Computed values

- Na2ZnSnS4 (I-42m): DFT-PBEsol average volume per atom 24.5 A^3/atom
- Rh-Pt compound Rh5Pt4 (I4/mmm), +1.5% [110] uniaxial strain: DFT (r2SCAN) ⟨ε_⊥⟩ -0.501 %
- PtCu5Al4 (P3m1), -1.2% biaxial strain in the (0001) plane: DFT (r2SCAN) (remark: doubtful) D(E) averaged from about 0.2 eV below to about 0.2 eV above E_F 0.283 states/eV per atom
- copper titanium fluoride (Cu2TiF6) (P-31m): DFT-PBEsol (remark: doubtful) effective mass of electrons 3.19 m_e